Simulation summary

## a-InGaZnO4 at a low density of 5.24 g/cm³, Zn atom (bonded to 3 O; 2.89 Å from the defect) at interstitial H (charge +1; as a hydroxyl; nearest metals Zn at 2.6 Å, In at 2.6 Å, In at 2.7 Å, Zn at 2.9 Å and Zn at 3.1 Å)
LAK on r²SCAN geometries results
remark: such values missed their lab check; a learned potential made the glass
quadrupole coupling C_Q of ⁶⁷Zn: 51.2 MHz

## a-SiO2 with an OH site density of 4.1 sites/nm², tricarbonyl(trimethylenemethane)ruthenium adsorbed on a full inhibitor layer of benzotriazole (bound by benzotriazole + OH* → C6H4N3* + H2O; 2.1 per nm²), 1.45 nm² periodic slab, gas held at 10 Pa
transition-state theory on r²SCAN+rVV10 results
remark: not checked against measurements; one patch of a glass that a learned potential made; the slab has a lower form; with estimated vibrations
log10 of the equilibrium fractional coverage by the intact molecule, ignoring reactions (250 °C): -6.9